Ag2B2S3Se in P1, No. 1, ordered, space group P1, 42% unlike pairs by optB88-vdW (remark: doubtful: it includes the strain energy of another functional's geometry) -> energy relative to the C2 order with 46% unlike pairs 3.513 meV/atom